With DFT-PBEsol, we obtain for a (100)-oriented monoclinic ScInN2 surface [C2/m, no. 12] (6.9 Å film) a surface energy of 1.0 J/m².
With MACE-MPA-0 (machine-learned potential), we obtain for a (110)-oriented orthorhombic TiMnGa2 surface [Pmmm, no. 47] (4.4 Å film) a surface energy of 1.2 J/m².